{"formula": "VTe₂", "case": "two-dimensional crystal", "xc": "revPBE", "magnetic moment [μB/atom]": 0.33}
{"formula": "hexagonal AgLiSO₄", "sg": "P6₃, No. 173", "xc": "PBEsol+D3", "mean atomic volume [Å3/atom]": 12.4}